First-principles data

| compound | symmetry | system | functional | remark | result |
|---|---|---|---|---|---|
| diamond-cubic Ge | No. 227 | As_Ge, lowest-energy structure taken separately for each charge | r2SCAN | - | relaxation volume (charge state +1, electron reservoir at the VBM) 2.8 Å^3; trace of the relaxation volume tensor for q = +1, EF at the CBM 10.3 Å^3; dE_f/dε_∥ ((001) biaxial strain, tension positive, charge state +1, EF = E_VBM) -16 meV/%; linear coefficient of E_f(ε) for uniaxial stress in the [110] direction, ε > 0 in tension, charge state +1, εF at the VBM -8 meV/% |
| gaseous Nb(SH)4⁻ | - | triplet, anion of: tetrakis(sulfanyl)niobium | ωB97X-D3(BJ) | a ground state's spin is unsure | distance between the central Nb atom and a coordinating S atom 2.421 Å; θ_min(S–Nb–S) 99 deg; maximum S–Nb–S valence angle 116 deg |
| gas-phase reaction Ru(MeCp)2 → Ru(MeCp) + MeCp | - | - | ωB97M-V//PBE0-D3(BJ) | not checked against measurements; unsure, as CCSD(T) disagrees | enthalpy of reaction at 298 K 570.0 kJ mol⁻¹ |
| Cu + Nb system (two neutral atoms in free space) | - | lowest-energy electronic solution found, head-on encounter, energy as ECM | scalar-relativistic ωB97M-V | not checked against measurements | closest-approach distance at 1000 eV 0.604 Å; closest-approach distance at 3000 eV 0.4256 Å |
| a-InGaZnO₄ | - | O atom (bonded to 1 In, 1 Ga and 2 Zn; 3.70 Å from the defect) at interstitial H (charge +1; as a hydroxyl; nearest metals Zn at 2.5 Å, Ga at 2.5 Å, In at 2.6 Å, In at 3.4 Å and In at 3.4 Å) | HSE06 on r²SCAN geometries | such values missed their lab check; a learned potential made the glass | oxygen-17 quadrupolar coupling C_Q -1.71 MHz |
| gaseous ZnH(NHtBu) | - | name: (tert-butylamido)hydridozinc | r²SCAN-D4//ωB97X-D3(BJ) | not checked against measurements; the ion is at best metastable | adiabatic electron affinity (EA_a) -0.18 eV; first VDE of the corresponding monoanion 0.65 eV |
| initially clean AlN(101̄0) with 6.5 adsorbed HBr molecules per nm² | - | removal of one surface atom as AlBr3(g), surface area of 0.93 nm² per cell | rev-vdW-DF2//r²SCAN+rVV10 | not checked against measurements; an upper bound | energy cost of removal at the easiest site found, with any ligands abstracted from the surface 4.17 eV |
| breaking of the Si-O bond in Si(OH)₃-OB(OH)₃⁻ (a model cluster for borosilicate glass) by OH⁻ in aqueous solution | - | 3 extra explicit H2O, [etchant] = 1 M, associative pathway | r²SCAN-D4/SMD//B3LYP-D4 | this method missed its lab check; continuum solvation is poor at so high a charge | ΔGRC relative to isolated reactants (T = 25 °C) -8.7 kJ mol⁻¹; free energy of the Si–O bond-forming transition state TS1 relative to the isolated reactants at 25 °C 55.2 kJ mol⁻¹; relative Gibbs energy of the intermediate adduct (25 °C, separated reactants taken as zero) 36.2 kJ mol⁻¹; Gibbs free energy of TS2 (Si–O bond cleavage with H transfer) relative to the separated reactants at 25 °C 44.9 kJ mol⁻¹; relative Gibbs energy of the post-reaction complex (25 °C, separated reactants as zero) 0.2 kJ mol⁻¹ |